Q: What does rev-vdW-DF2 give for the splitting of surface-bound SiH3CH3 into surface-bound SiH2CH3 and H on the Ni/Si-terminated (111) face of NiSi already carrying 1.7 CH2CHCH2 adsorbates per square nanometer (simulation cell of 1.16 nm² in the surface plane)?
A: The d_TS(Si-H), breaking bond is 2.00 angstrom, the transition-state imaginary-mode wavenumber with immobile slab atoms, sign dropped is 210 cm-1, the net adsorbate charge at the transition state from Bader analysis is -0.03 e and the ZPE correction to E_a,fwd is -0.04 eV.